the reaction CH3NCH* → CH2NCH* + H* on Si-terminated IrSi(011) (axes b < a < c)
functional: rev-vdW-DF2
remark: not checked against measurements
energy of reaction with all species adsorbed separately: 0.73 eV

pseudomorphic Pt on Fe(100)
functional: rev-vdW-DF2
remark: the same calculation in r2SCAN+rVV10 missed its lab check on wetting
energy change per atom on transferring metal from its unstrained bulk to monolayer 1 (negative when it wets): -0.70 eV
incremental formation energy per atom of layer 2 vs. unstrained bulk metal: 0.14 eV
incremental formation energy per atom of layer 3 vs. unstrained bulk metal: 0.03 eV
change in surface free energy from the first ML at 0 K, with the metal chemical potential set to the bulk metal: -1.42 J/m^2
burial energy per atom of the first monolayer, below the substrate's top layer: 0.42 eV

amorphous HfO2 with 6.7 OH/nm², reaction O-H* + HfCpCl3 → O-HfCl3* + CpH (HfCpCl3 = trichloro(cyclopentadienyl)hafnium) at a full inhibitor layer of (dimethylamino)trimethylsilane (bound by SiMe3(NMe2) + H* → SiC3H9* + C2H7N; 2.5 per nm²), 1.19 nm² supercell, gas pressure 10 Pa
functional: transition-state theory on optB88-vdW//r²SCAN+rVV10
remark: not checked against measurements; one patch of a glass that a learned potential made; with estimated vibrations
log10(k/s⁻¹) from the adsorbed state at 250 °C: -3.4

gaseous OsO3F⁺, singlet, cation of: fluorotrioxoosmium
functional: ωB97X-D3(BJ)
E_ZPE: 0.355 eV
smallest harmonic wavenumber: 252 cm-1
largest harmonic wavenumber: 1143 cm-1

non-crystalline In-Zn oxide of metal composition In:Zn = 5:1, O atom (bonded to 2 In and 2 Zn; 2.74 Å from the defect) at an O vacancy (charge +2; the missing O was bonded to 4 In and 1 Zn; nearest metals Zn at 2.2 Å, In at 2.5 Å, In at 2.6 Å, In at 2.7 Å and In at 2.8 Å)
functional: LAK on r²SCAN geometries
remark: such values missed their lab check; a learned potential made the glass
¹⁷O quadrupole coupling C_Q (eQV_zz/h): -2.57 MHz

gaseous RuEt, name: ethylruthenium
functional: ωB97M-V//ωB97X-D3(BJ)
remark: a species has a lower, rearranged form; spin-contaminated
energy change on structural relaxation of the anion after vertical electron attachment: -0.01 eV

the gas-phase reaction Sb(NiPr2)3 → Sb(NHiPr)(NiPr2)2 + propene
functional: r²SCAN-D4//PBE0-D3(BJ)
remark: not checked against measurements
reaction enthalpy change, ΔH_rxn (298 K): 42.7 kJ/mol

GaAs (F-43m), ordered alloy with Sb substituting for 1 of 4 As atoms, neutral Ga4As3Sb supercell, space group P-43m
functional: DFT (PBEsol)
average cell edge a reduced to the host unit cell: 5.778 Å

the asymmetric 51° grain boundary (7 -1 2)/(5 -3 -2) in FeB-type TiSi
functional: DFT (r2SCAN)
remark: a lower structure may exist
excess volume per unit area: 0.17 Å
minimum Si-Si distance: 2.26 Å
closest Si-Ti approach: 2.42 Å
minimum Ti-Ti distance: 2.65 Å

α-Al2O3, La(Al)–H(i) center, charge -1, C1 symmetry, local vibrational mode: the 3rd highest of 3
functional: DFT (r2SCAN)
ω_harm: 1231 cm-1
harmonic mode frequency ω (80-site supercell, Brillouin zone sampled at one point): 1232 cm-1

the reaction W(CH3C(CH2)(CH3)N)((CH3)3CN)(N(CH3)2)2* → W((CH3)3CN)(N(CH3)2)2* + CH3C(CH2)(CH3)N* on W(110)
functional: r²SCAN+rVV10//rev-vdW-DF2
remark: this method puts whole depositions too far uphill
energy of reaction with all species adsorbed separately: -1.61 eV

monolayer HfS2 on a polar monolayer of α-In2Se3-type Ga2S3, 1×1 on 1×1 cells, the polar layer strained to fit, as the polar layer's dipole switches from away from HfS2 to toward it
functional: r²SCAN+rVV10
remark: not checked against measurements
ΔE per unit area: 0.51 meV/Å²
shift of the electrostatic potential in the vacuum above relative to that in the vacuum below: 3.081 V
VBO change (HfS2 edge minus polar-layer edge): -1.509 eV
Δ[⟨φ⟩(HfS2 atoms) − ⟨φ⟩(polar-layer atoms)]: 1.517 V